formula; symmetry; case; functional; remark; result
Pb5Ge3O8; Cm; -2% equibiaxial strain in (010); rev-vdW-DF2; -; "longest Ge bond length in the first coordination shell 1.969 angstrom; strain perpendicular to the (010) plane 0.735 %"
NiCl2; P-3m1; -; rev-vdW-DF2; without LO-TO splitting; highest-frequency Γ mode without LO–TO splitting 261 cm-1